Computed values

DFT-HSE06 run on AgFeSe2 (I-42d, No. 122), on the lattice of AgFeS2 finished: mean distance to the closest neighbouring atom = 2.357 Å, mean bond length between the Se site and its 2 nearest neighbours = 2.301 Å
DFT-r2SCAN run on TiZnIn2 (P4/mmm, No. 123), on the lattice of ScZnIn2 finished: mean distance to the closest neighbouring atom = 3.051 Å, mean bond length between the Ti site and its 12 nearest neighbours = 3.060 Å
DFT-r2SCAN run on NbRuRhAl (I-4m2), on the lattice of NbRuNiAl finished: mean distance to the closest neighbouring atom = 2.653 Å, mean bond length between the Rh site and its 12 nearest neighbours = 2.717 Å
r²SCAN+D3(BJ) run on orthorhombic black P, +4.5% shear strain between [100] and [001] finished: mean distance to the closest neighbouring atom = 2.197 Å, minimum first-shell coordination distance d_min of P = 2.197 Å, maximum first-shell bond length around phosphorus = 2.246 Å
DFT-r2SCAN run on ZrAlSe (P4/nmm), on the lattice of ZrGaSe finished: mean distance to the closest neighbouring atom = 2.703 Å, mean bond length between the Al site and its 4 nearest neighbours = 2.605 Å
DFT-HSE06 run on SrYCuSe3 (Cmcm, No. 63), on the lattice of BaYCuSe3 finished: mean distance to the closest neighbouring atom = 2.674 Å, mean bond length between the Sr site and its 6 nearest neighbours = 3.240 Å
DFT-r2SCAN run on LiAgPb2Br6 (R3, No. 146), on the lattice of LiAgPb2Cl6 finished: mean distance to the closest neighbouring atom = 2.662 Å, mean bond length between the Br site and its 4 nearest neighbours = 2.821 Å
DFT-r2SCAN run on rock-salt HfN (Fm-3m), +3.6% shear strain between [110] and [001] finished: mean distance to the closest neighbouring atom = 2.263 Å, minimum first-shell coordination distance d_min of Hf = 2.263 Å, maximum first-shell bond length around hafnium = 2.263 Å
DFT-r2SCAN run on Ag2Au3Zn (P4/mmm), on the lattice of Ag2Pd3Zn finished: mean distance to the closest neighbouring atom = 2.706 Å, mean first-shell distance ⟨R⟩ for the Au site = 2.823 Å
DFT-r2SCAN run on CaScAu2Ga2 (P-3m1), on the lattice of SrScAu2Ga2 finished: mean distance to the closest neighbouring atom = 2.796 Å, mean bond length between the Ca site and its 14 nearest neighbours = 3.452 Å
DFT-r2SCAN run on CuGaC4N4 (P-43m), +1.5% uniaxial strain along [111], other dimensions held finished: mean distance to the closest neighbouring atom = 1.314 Å, minimum first-shell coordination distance d_min of Cu = 1.939 Å, maximum first-shell bond length around copper = 1.942 Å
DFT-r2SCAN run on Mg2GeZn2O5 (R3m, No. 160), on the lattice of Mg2CdZn2O5 finished: mean distance to the closest neighbouring atom = 1.990 Å, mean bond length between the Ge site and its 4 nearest neighbours = 2.201 Å